Mg2RuCoSb2 (C2/c, monoclinic), neutral Co-site vacancy (V_Co), 24-atom supercell by PBEsol => D(E) averaged from about 0.4 eV below to about 0.4 eV above EF 0.591 states/eV per atom, M_tot per cell 0.000 μ_B, maximum local spin moment 0.000 μ_B
TiVMoCo (P4mm, tetragonal) by HSE06 => D(E) averaged from about 0.4 eV below to about 0.4 eV above EF 0.503 states/eV per atom
Ni3AuC (Pm-3m, cubic), Cu replacing Au (Cu_Au), on 1 of 8 sublattice sites by HSE06 (remark: doubtful: the cell isn't fully relaxed) => D(E) averaged from about 0.4 eV below to about 0.4 eV above EF 0.256 states/eV per atom, spin polarization near the Fermi level -9.62 %, M_tot per cell 16.63 μ_B, maximum local spin moment 0.718 μ_B
Ni5Sn (R32, rhombohedral), neutral Ni-site vacancy (V_Ni) (next to 9 Ni and 3 Sn), 24-atom supercell by PBEsol => D(E) averaged from about 0.4 eV below to about 0.4 eV above EF 1.466 states/eV per atom, spin polarization near the Fermi level -5.99 %, maximum local spin moment 0.102 μ_B
CoNi3Si4 (R3) by LDA => D(E) averaged from about 0.4 eV below to about 0.4 eV above EF 0.326 states/eV per atom
Hf4AuZn3 (Pmm2, orthorhombic), Ti replacing Hf (Ti_Hf) (next to 2 Au, 6 Hf and 5 Zn), on 1 of 16 sublattice sites by r2SCAN => D(E) averaged from about 0.4 eV below to about 0.4 eV above EF 0.793 states/eV per atom
Ti4Rh2Pt2Cu3AgAl4 (I-42m, tetragonal) by r2SCAN-L => D(E) averaged from about 0.4 eV below to about 0.4 eV above EF 0.574 states/eV per atom
CoPt4Ni3Si8 (Pm, monoclinic), Fe replacing Pt (Fe_Pt) (site 1 of 4), on 1 of 8 sublattice sites by PBEsol => D(E) averaged from about 0.4 eV below to about 0.4 eV above EF 0.275 states/eV per atom
ScPd9Ag2 (P4/mmm, tetragonal) by PBEsol => D(E) averaged from about 0.4 eV below to about 0.4 eV above EF 0.861 states/eV per atom
Ba2SrAu (P4/mmm, tetragonal), neutral Au self-interstitial (Au_i), 32-atom supercell by r2SCAN+SOC => D(E) averaged from about 0.4 eV below to about 0.4 eV above EF 0.930 states/eV per atom
Ti3GeN2 (P63/mmc, hexagonal), neutral Ge-site vacancy (V_Ge), 48-atom supercell by HSE03 => D(E) averaged from about 0.4 eV below to about 0.4 eV above EF 0.402 states/eV per atom
Ta2NbIn2S6 (C2, monoclinic) by optPBE-vdW => D(E) averaged from about 0.4 eV below to about 0.4 eV above EF 0.270 states/eV per atom
Zr3Rh2PdAl3 (P31m) by HSE06 => D(E) averaged from about 0.4 eV below to about 0.4 eV above EF 0.364 states/eV per atom
Ti6CuAl2 (P-62m, hexagonal) by r2SCAN => D(E) averaged from about 0.4 eV below to about 0.4 eV above EF 1.018 states/eV per atom, polycrystalline shear modulus in the Voigt-Reuss-Hill approximation 71.10 GPa, VRH-averaged elastic modulus E 179.9 GPa, stiffness matrix element C11 223.2 GPa, stiffness matrix element C12 95.77 GPa, stiffness matrix element C13 76.77 GPa
Mg4La3Sc (P4/mmm, tetragonal) by MS-B86bl => D(E) averaged from about 0.4 eV below to about 0.4 eV above EF 1.053 states/eV per atom
SrMgAl3Si (P3m1, trigonal) by vdW-DF2 => D(E) averaged from about 0.4 eV below to about 0.4 eV above EF 0.371 states/eV per atom
Zr2Pt2SSe7 (P3m1, trigonal) by rVV10 => D(E) averaged from about 0.4 eV below to about 0.4 eV above EF 0.206 states/eV per atom
Ca2Zn7Ga (P-4m2), neutral Zn vacancy (site 1 of 5), 30-atom cell by HSE06 => D(E) averaged from about 0.4 eV below to about 0.4 eV above EF 0.357 states/eV per atom
SrRh4Ga6 (P-6m2, hexagonal), neutral Rh self-interstitial (Rh_i), 33-atom supercell by HSE06 => D(E) averaged from about 0.4 eV below to about 0.4 eV above EF 0.329 states/eV per atom
NiAs-type SnCu (P63/mmc) by vdW-DF3-opt1 => D(E) averaged from about 0.4 eV below to about 0.4 eV above EF 0.337 states/eV per atom
CaZnF5 (C2/c), Hg substituting for Zn, 1 in 4 by HSEsol => D(E) averaged from about 0.4 eV below to about 0.4 eV above EF 0.218 states/eV per atom
CaAg3Ga2 (P6/mmm, hexagonal), neutral Ga-site vacancy (V_Ga), 36-atom supercell by HSE06 => D(E) averaged from about 0.4 eV below to about 0.4 eV above EF 0.317 states/eV per atom
Mg2Y3Au3Zn (Cm, monoclinic), neutral Au-site vacancy (V_Au) (next to 2 Mg, 6 Y and 1 Zn), 27-atom supercell by r2SCAN+SOC => D(E) averaged from about 0.4 eV below to about 0.4 eV above EF 0.659 states/eV per atom
IrCo6 (P-6m2, hexagonal), Pd replacing Co (Pd_Co) (site 4 of 7), with 8.33% palladium by BEEF-vdW => D(E) averaged from about 0.4 eV below to about 0.4 eV above EF 1.061 states/eV per atom, spin polarization near the Fermi level -37.32 %, M_tot per cell 18.83 μ_B, maximum local spin moment 1.767 μ_B